Calculated properties

## Σ5(210) GB in Cu with interstitial C at site 1
r2SCAN (VASP, on a learned potential's structure, mesh ang: 32) results
grain boundary segregation energy per defect: -0.808 eV
grain boundary energy per unit area: 0.11 J/m²

## Si(001)/SiO2 interfacial Sb hop (path Si⁰-Si³⁺-O, model B, entry #5, r(Si-Si) = 2.34 Å, θ(Si-O-Si) = 137°, strain +0.4%)
PET-MAD (a learned potential) results
formation energy referenced to the atom in crystalline Si: 1.72 eV
migration barrier height ΔE_m: 1.18 eV